{"formula": "isolated slab with 3 metal-atom layers built from bulk ferroelectric Pca21 Hf0.5Zr0.5O2 in the (111) orientation", "case": "polar direction c, Hf/Zr/Hf/Zr plane sequence, 1×2 slab cell, O²⁻ addition (positive face) and removal (negative face), 1 of each per 91 Å² cell", "xc": "r²SCAN+rVV10", "remark": "not checked against measurements", "mean bond length in cation plane 1 from the P+ surface [Å]": 2.102, "mean bond length in cation plane 2 from the P+ surface [Å]": 2.136, "mean bond length in cation plane 3 from the P+ surface [Å]": 2.112}